{"formula": "SrIn2O4", "sg": "Pnma", "xc": "DFT (r2SCAN)", "density [g cm⁻³]": 6.81, "energy relative to the most stable decomposition products [meV per atom]": -65, "cohesion energy [eV/atom]": 4.81}
{"formula": "Li5Zr4N7", "sg": "R3m", "xc": "DFT (r2SCAN)", "density [g cm⁻³]": 4.69, "DOS at the Fermi level [per eV per atom]": 0.09}
{"formula": "rhombohedral SiOTe", "sg": "R-3", "xc": "DFT-PBE", "density [g cm⁻³]": 3.17, "energy relative to the most stable decomposition products [meV per atom]": 116, "cohesion energy [eV/atom]": 4.67}
{"formula": "orthorhombic GaSbO4", "sg": "Cmmm", "xc": "DFT (r2SCAN)", "density [g cm⁻³]": 6.56, "energy relative to the most stable decomposition products [meV per atom]": -99, "cohesion energy [eV/atom]": 4.59, "lab value": "GaSbO4 (tetragonal, P42/mnm): density = 6.57 g/cm³"}
{"formula": "Hf5Sn2S12", "sg": "C2/m", "xc": "DFT-PBE", "density [g cm⁻³]": 4.97, "energy relative to the most stable decomposition products [meV per atom]": 41, "cohesion energy [eV/atom]": 5.26}
{"formula": "tetragonal Mn4As2Te", "sg": "I-4m2", "xc": "r2SCAN+rVV10", "density [g cm⁻³]": 5.08, "energy relative to the most stable decomposition products [meV per atom]": 37, "cohesion energy [eV/atom]": 3.63}
{"formula": "Li2CoS2", "sg": "I212121", "xc": "DFT (r2SCAN)", "density [g cm⁻³]": 2.68, "cohesion energy [eV/atom]": 3.80}
{"formula": "tetragonal Co7O8", "sg": "I-4m2", "xc": "r2SCAN+U", "density [g cm⁻³]": 4.85, "energy relative to the most stable decomposition products [meV per atom]": 171}